DFT results

HSE06+D3 gives Cu2Al2TeSe3 in Fmm2 a calculated least direct gap of 1.83 eV, a calculated band gap with spin-orbit coupling of 1.78 eV, a density of 5.10 g/cm³ and an energy above competing phases of 29 meV/atom.